{"compound": "KRaP", "space_group": "Pnma", "method": "r2SCAN+rVV10", "EFG V_zz (P) [×10²¹ V/m²]": 1.33, "EFG asymmetry parameter η at the P site": 0.77}
{"compound": "SnGa2Ir2RhY3", "space_group": "Amm2", "method": "r²SCAN", "EFG V_zz (Sn) [×10²¹ V/m²]": -0.79, "EFG asymmetry parameter η at the Sn site": 0.50}
{"compound": "Hf3V2Ge3", "space_group": "P63/mcm", "method": "r²SCAN", "EFG V_zz (Hf) [×10²¹ V/m²]": 9.91, "EFG asymmetry parameter η at the Hf site": 0.89, "magnitude of the Hf quadrupole coupling constant [MHz]": 808, "max. NQR freq. (Hf) [MHz]": 159, "EFG V_zz (V) [×10²¹ V/m²]": -1.12, "EFG asymmetry parameter η at the V site": 0.00}
{"compound": "GaAu8", "space_group": "I4/mmm", "method": "r²SCAN", "EFG V_zz (Ga) [×10²¹ V/m²]": 0.09, "EFG asymmetry parameter η at the Ga site": 0.00, "magnitude of the Ga quadrupole coupling constant [MHz]": 0.364, "max. NQR freq. (Ga) [MHz]": 0.182}